Simulation summary

r2SCAN+rVV10 predicts that Bi2N2Se3 (space group P-1) has a hole density of states mass of 1.4 m_e, an effective density of valence states at 300 K of 4e+19 per cm³ and a distance to the next valence band of 0.69 eV.